Simulation summary

Formula  Symmetry  Theory  Result
VWNF5  #103  r²SCAN+rVV10  volume 14.7 Å³ per atom
lithium metasilicate  #36  r²SCAN  net moment 0.00 μB per atom